[DD-RSH-CAM] Ga3AlP4 [P-43m], interstitial Ta, an ordered alloy (remark: a lower state may be missing; spin-orbit coupling matters here, and is left out; less sure for a partly filled d or f shell; a charge may not be stable; this method missed its lab check): (4+/2+) thermodynamic transition level above the valence band edge = 0.01 eV, (4+/2+) thermodynamic transition level below the conduction band edge = 2.36 eV
[HISS] MgO [Fm-3m], interstitial O, net spin 1 μB at charge -1 and 0 μB at charge -2 (remark: one charge is never the lowest (negative U); this method missed its lab check): (-/2-) thermodynamic transition level above the valence band edge = 5.29 eV, (-/2-) thermodynamic transition level below the conduction band edge = 2.52 eV
[HSE] cubic Y2O3 [Ia-3], Zr on Y's site next to interstitial O, in its lowest form at each charge (remark: not checked against measurements): (+/-) thermodynamic transition level above the valence band edge = 1.84 eV, shift per unit pressure of the (+1/-1) defect level measured from the valence band edge, ET − EV = 1 meV/GPa, pressure coefficient of the depth of the (+1/-1) charge transition level below the conduction band edge = 28 meV/GPa
[HSE] beta-Si3N4, titanium-magnesium pair (Ti_Si–Mg_Si), spin state with total moment 1 μB for defect charge -1 and 0 μB for defect charge -2: (-/2-) thermodynamic transition level above the valence band edge = 1.32 eV, (-/2-) thermodynamic transition level below the conduction band edge = 4.45 eV
[r²SCAN] c-Si, gallium-gold pair (Ga_Si–Au_Si), spin state with total moment 2 μB for defect charge 0 and 1 μB for defect charge -1 (remark: the spin is unsure; this method missed its lab check): (0/-) thermodynamic transition level above the valence band edge = 0.50 eV, (0/-) thermodynamic transition level below the conduction band edge = 0.28 eV
[HSE] wurtzite AlN [P63mc], Ga on Al's site next to a vacancy of Al, net spin 2 μB at charge +1 and 3 μB at charge 0 (remark: may be a broken-symmetry spin state): (+/0) thermodynamic transition level above the valence band edge = 1.01 eV, (+/0) thermodynamic transition level below the conduction band edge = 4.59 eV
[r²SCAN] InGaZnO4 [P2/m], Hf on In's site next to interstitial F, with its cations ordered, on the In site with 6 O neighbours at a mean 2.19 Å, net spin 1 μB at charge +1 and 0 μB at charge 0, in a metastable form at charge 0 (remark: this method missed its lab check): (+/0) thermodynamic transition level above the valence band edge = 0.36 eV, (+/0) thermodynamic transition level below the conduction band edge = 1.43 eV
[DD-r2SCAN] hexagonal GaN, beryllium-manganese pair (Be_i–Mn_Ga), global-minimum configuration found for each charge state (remark: not checked against measurements): (2+/+) thermodynamic transition level above the valence band edge = 0.93 eV, shift per unit pressure of the (+2/+1) defect level measured from the valence band edge, ET − EV = 2 meV/GPa, pressure coefficient of the depth of the (+2/+1) charge transition level below the conduction band edge = 35 meV/GPa